compound, theory, remark, log10 k_des (s⁻¹) at 200 °C, log10 k_des (s⁻¹) at 300 °C, log10 k_des (s⁻¹) at 400 °C
MoBr3 on Mo(111), detailed balance with unit sticking on r2SCAN+rVV10//rev-vdW-DF2, "the same calculation in rev-vdW-DF2 missed its lab check on binding energies; some starts fell apart, so it may be short-lived", -63.2, -49.0, -39.1
CH3Cl on Ru(0001), detailed balance with unit sticking on r2SCAN+rVV10//rev-vdW-DF2, the same calculation in rev-vdW-DF2 missed its lab check on binding energies, 7.2, 8.5, 9.4